hexagonal Ga3PtSr3Ge2(10-10) slab [#189], film thickness 18.6 Å; HSE12s; work function φ: 2.78 eV